1. PbZnCu2Se3Te (Cm): SevenNet-l3i5 (machine-learned potential) V/N 26.1 Å3/atom